Simulation summary

| Compound | System | Functional | Remark | Result |
|---|---|---|---|---|
| melt-quenched amorphous InGaZnO4 (quench rate 3 K/ps) | O atom (bonded to 2 In and 2 Zn; 3.36 Å from the defect) at an O vacancy holding two H (charge +2; as one H on metal and a hydroxyl; the missing O was bonded to 2 In, 1 Ga and 1 Zn; nearest metals Ga at 1.9 Å, Zn at 2.1 Å, In at 2.3 Å, In at 2.5 Å and Zn at 3.3 Å) | DFT-r2SCAN | not checked against measurements; a learned potential made the glass; without the cell's charged background, about 0.2 eV higher per unit of positive charge; with the core hole its sign may differ | O 1s binding energy shift in the initial-state approximation, relative to the O mean in the pristine film 0.10 eV; initial-state O 1s core-level shift (CLS) from the same atom's binding energy in the pristine structure 0.15 eV |
| amorphous In-Ga-Zn-O (In:Ga:Zn = 1:2:1) | Ga atom (bonded to 4 O; 3.19 Å from the defect) at interstitial H (charge -1; as H on metal; nearest metals Zn at 1.6 Å, Ga at 1.8 Å, In at 3.1 Å, Ga at 3.2 Å and Ga at 3.2 Å) | DFT-r2SCAN | not checked against measurements; a learned potential made the glass; usually not the lowest form at this charge; without the cell's charged background, about 0.2 eV higher per unit of positive charge; with the core hole its sign may differ | Ga 1s binding energy shift in the initial-state approximation, relative to the Ga mean in the pristine film 0.12 eV; initial-state Ga 1s core-level shift (CLS) from the same atom's binding energy in the pristine structure 0.00 eV |
| hydroxylated hexagonal La2O3(0001), with 10.0 OH per nm² | reaction OH* + MeSO3H → O3SMe* + H2O (surface group's replacement), 1.20 nm² cell | rev-vdW-DF2//r2SCAN+rVV10 | not checked against measurements; no saddle was found; the product isn't quite the equation's | overall barrier height, largest energy difference between any state and a later, higher one, counting desorption 0.21 eV |
| MoO2Cl adsorbate on Mo(110) | - | detailed balance with unit sticking on r2SCAN+rVV10//rev-vdW-DF2 | the same calculation in rev-vdW-DF2 missed its lab check on binding energies; some starts fell apart, so it may be short-lived | log10 of the desorption rate constant in s⁻¹ at 200 °C -43.9; log10 of the desorption rate constant in s⁻¹ at 300 °C -33.0; log10 of the desorption rate constant in s⁻¹ at 400 °C -25.3 |
| asymmetric 61.9° grain boundary (1 -5 5)/(-7 -1 1) (Σ17) in L12 Zr3Al | - | PBEsol + Landauer transport | the same calculation in r2SCAN missed its lab check on pure metals' clean boundaries; may depend on the cell's size; a form of nearly equal energy has another resistance; may not be converged | RA 3.04 fΩ m²; average electron reflection coefficient, incident from the (1 -5 5) grain 61.0 %; average electron reflection coefficient, incident from the (-7 -1 1) grain 60.9 %; area-normalized Landauer conductance 0.2006 ×10¹⁵ S/m² |
| gas-phase dissociative electron attachment e⁻ + nPrCOOH → CH3CH2CH2CO2⁻ + H | parent molecule: butyric acid | B2GP-PLYP-D3(BJ)//ωB97X-D3(BJ) | not checked against measurements | thermodynamic threshold energy at 0 K 1.30 eV |
| the aqueous cleavage of the Si-Si bond of Si(OH)3-SiH2OH (a cluster model of silicon) by HF | 3 further explicit waters, etchant at 1 mol/L, associative path | LC-ωPBE-D3(BJ)/SMD//B3LYP-D4 | this method missed its lab check | ΔG‡ at 25 °C (maximum rise in G from the reactants or any prior minimum) 98.5 kJ/mol; log₁₀(k_TST/s⁻¹) per bond (25 °C, [etchant] = 1 M) -4.5 |
| Si32P4O74 model of phosphosilicate glass with one phosphorus atom per eight silicon atoms | reaction P-O + H2 → P-H + H-O of one molecule with one P-O bond, scission of a representative 1.59 Å bond, with 4 O around the attacked phosphorus and 2 P subtending 133° at the leaving oxygen | rev-vdW-DF2 on r2SCAN+rVV10 geometries | barely checked against measurements; the glass is a bond-switching model; probably about 0.2 eV too low, to judge by coupled cluster on molecules; the highest of 2 saddles; the H passes by way of another atom; a higher saddle may lie on the way | E_TS (vs. free gas + empty glass) 2.31 eV; E_act with respect to the molecule's most favorable state next to the bond 2.38 eV |
| GaN | complex of the H interstitial and a vacant Ga site, ground-state structure at each charge state q | DFT-r2SCAN | not checked against measurements | lowest eigenvalue of the elastic dipole tensor in charge state -1, with the Fermi level at the VBM (positive for lattice expansion) -0.6 eV; middle of the three eigenvalues of the elastic dipole P, charge state q = -1, Fermi level pinned at the VBM, P > 0 for expansion 1.0 eV; largest principal value of the elastic dipole tensor in charge state -1 with the Fermi level at the VBM (positive for lattice expansion) 5.0 eV |
| a-SiO2 on a-InGaZnO4 | O atom (bonded to 1 Ga at 1.97 Å, 2 Zn at 1.98 to 1.99 Å and 1 In at 2.07 Å; 1.0 Å into the amorphous InGaZnO4 from the interface) in a stack | PBEsol ΔSCF on HSE06 geometries | atoms' shifts narrowly missed their lab check; one small model of the interface | O 1s BE shift (reference: mean peak position inside the amorphous InGaZnO4 film) 0.08 eV; initial-state ΔBE(O 1s) vs. mean line in the a-InGaZnO4 interior -0.17 eV; electronic relaxation contribution to the O 1s BE shift from the average over interior oxygen atoms of the amorphous InGaZnO4 0.25 eV |
| Pca2₁ HfO2 with 3.12% Sr on cation sites, compensated by vacancies on 1.56% of O sites | (001) epitaxial film, biaxial strain of +1%, alloy modelled by one Hf31SrO63 SQS, spatially uniform switching where the spacer layers turn polar and the polar layers turn into spacers | HSE06 on r2SCAN+rVV10 geometries | not checked against measurements; may be too low, as this method's own top may lie elsewhere | switching barrier E_b 23.4 meV per formula unit |
| α-cristobalite SiO2(101) with 4.9 single silanols per nm² | O atom (in C6H18N3O3Sn; bonded to H and O; donating an H bond to O) of the adsorbed product of the step O-Sn(NMe2)3* + O3 → O-Sn(NMe2)2(NMeCH2-OOOH)* (earlier: Sn(NMe2)4 binds at O-H and loses NMe2 as HNMe2), coverage 0.61 per nm² | r2SCAN ΔSCF on r2SCAN+rVV10 geometries | not checked against measurements; the product may have lower forms; less sure, as electrons probably drifted into a level that the hole pulls down | O 1s core-level shift with respect to O bound to another O in gaseous O3 -2.38 eV; screening contribution to the O 1s binding energy shift vs. O bonded to O in gaseous O3 -1.38 eV |
| the intermediate in the aqueous cleavage of the Zr-N bond of Zr(OH)3-NHZr(OH)3 (a cluster model of the oxidised surface of a nitride of Zr) by HCl | 3 further explicit waters, etchant at 1 mol/L, its parts already together, a path on which the metal first binds the new group; at this point: with the bond whole and a new group other than water on the metal | ωB97M-V/SMD//B3LYP-D4 | - | Wiberg bond index of the Zr–N bond to the leaving group 0.48; IAO net charge q(Zr) of the central atom 1.62 e; IAO charge on the leaving N -0.98 e; Zr-Cl Wiberg bond order (new bond) 0.60 |
| bare C54-phase TiSi2(001) | C atom (bonded to 3 H and Ga, and to Ti of the surface; one of 2 alike) of intact adsorbed GaMe3, surface coverage 0.64 nm⁻² | PBEsol ΔSCF on r2SCAN+rVV10 geometries | its lab check passed, but had no case like this; the thin slab distorts; the surface is metastable, as it has a lower form; at best metastable, as a reacted form is lower | C 1s binding energy (referenced to the Fermi level, calibrated to one measured line) 284.06 eV |
| the gas-phase reaction CHCCCH → CHCCC + H | - | ωB97M-V//PBE0-D3(BJ) | - | reaction enthalpy Δ_rH at T = 298 K 540.9 kJ/mol |
| the reaction Ni(PF3)4(g) + 6 SiH2Cl2(g) → NiSi2(s) + 4 SiHCl3(g) + 4 PF3(g) + 4 H2(g) | - | optB88-vdW//rev-vdW-DF2 | this method missed its lab check, putting depositions too far uphill | electronic energy of reaction 0.66 eV; Gibbs free energy of reaction at 200 °C and 1 bar partial pressure of each gas -2.67 eV; Gibbs free energy of reaction at 300 °C and 1 bar partial pressure of each gas -3.28 eV; Gibbs free energy of reaction at 400 °C and 1 bar partial pressure of each gas -3.88 eV |
| substitutional Cu at a lattice site 2.2 Å below the stepped Ir(211) surface | - | rev-vdW-DF2 | - | height h of Cu above the top atoms of the bare surface -2.33 Å; off-centre displacement of the copper atom 0.08 Å; nearest Cu–Ir separation 2.63 Å; q_Bader(Cu) 0.35 e; maximum atomic displacement d_max in the host 0.07 Å |
| gaseous SiCl2(NCO) | name: dichloro(isocyanato)silicon | B2GP-PLYP-D3(BJ)//ωB97X-D3(BJ) | not checked against measurements | IP_vert 8.94 eV; adiabatic ionization potential 7.61 eV; vertical EA 1.81 eV; adiabatic electron affinity EA_ad 2.84 eV; vertical detachment energy (VDE) of the anion 3.73 eV |
| pair of neutral Kr and Te atoms in vacuum | collision: head-on, energy: CM frame, electronic state: lowest found | scalar-relativistic LDA | not checked against measurements | closest-approach distance at 1 eV 2.319 Å; closest-approach distance at 3 eV 2.080 Å; closest-approach distance at 10 eV 1.803 Å; closest-approach distance at 30 eV 1.531 Å; closest-approach distance at 100 eV 1.215 Å; closest-approach distance at 300 eV 0.939 Å |
| an isolated pair of neutral Na and As atoms | lowest electronic state found, head-on collision, by centre-of-mass energy | scalar-relativistic ωB97M-V | not checked against measurements | closest-approach distance at 1000 eV 0.4485 Å; closest-approach distance at 3000 eV 0.2957 Å |
| (10-14) MgCl2 | reaction Mg(CH3)* + Cl* + CH4(g) → Mg(CH3)2* + HCl(g) at a top Mg atom (originally bonded to 5 Cl), in-plane supercell area: 1.56 nm2 | RPBE//r2SCAN+rVV10 | not checked against measurements | reaction energy of the ligand's uptake 2.81 eV |
| reactant complex of the gas-phase abstraction Ru(C2H5)Cp(CO)2 + H → Ru(CH3CH)Cp(CO)2 + H2 | in the doublet electronic state | ωB97M-V//ωB97X-D3(BJ) | not checked against measurements | ΔH(298 K) relative to separated reactants 0.7 kJ/mol |
| non-crystalline Al2O3 with 7.2 surface OH groups per square nanometer | reaction O-H* + MoCl5 → O-MoCl4* + HCl at a full inhibitor layer of 1-octanethiol (bound by OctSH + OH* → C8H17S* + H2O; 4.5 per nm²), 1.11 nm² periodic slab model | r2SCAN+rVV10 | not checked against measurements; one patch of a glass that a learned potential made; the separated products may be too high; the slab has a lower form | ΔE_r for non-interacting reactants going to non-interacting products 0.64 eV |
| Cu(110) surface carrying 1.4 adsorbed chlorine atoms per nm², with no termination before adsorption | removal of one surface atom as CuCl(g), in-plane supercell area: 0.72 nm2 | rev-vdW-DF2//r2SCAN+rVV10 | not checked against measurements; an upper bound | minimum removal energy over the sites sampled, any ligands coming from the surface 3.73 eV |